Calculated properties

Calculations on a surface Al atom (bonded to 5 O; 1.5 Å below the adsorbate-free surface's top heavy atom; one of 2 alike) beside reacted WCl6 (split into Cl5OW (with O from the slab, on Al) and Cl (on Al)) on bare α-Al2O3(0001) (coverage 0.73 per nm²) with PBEsol ΔSCF on r²SCAN+rVV10 geometries (remark: its lab check passed, but had no case like this; other products may be lower) yield an Al 2p3/2 chemical shift referenced to the substrate's own Al 2p3/2 line of 0.01 eV.